Q: What does DFT-r2SCAN give for GaAs (F-43m) (in shear on (110) along [1-10], other stresses relaxed)?
A: The interatomic distance of the most elongated Ga-As neighbor pair at 38.5% applied shear strain is 2.509 angstrom, the interatomic distance of the most elongated Ga-As neighbor pair at 42% applied shear strain is 2.515 angstrom, the interatomic distance of the most elongated Ga-As neighbor pair at 45.5% applied shear strain is 2.523 angstrom, the interatomic distance of the most elongated Ga-As neighbor pair at 49% applied shear strain is 2.531 angstrom and the interatomic distance of the most elongated Ga-As neighbor pair at 52.5% applied shear strain is 2.537 angstrom.